We ran r²SCAN-D4//ωB97X-D3(BJ) on the gas-phase ion-pair formation e⁻ + AlCl(OSiH3) → Al(OSiH3)⁺ + Cl⁻ + e⁻ (remark: not checked against measurements) and found that its thermochemical onset at 0 K is 8.39 eV.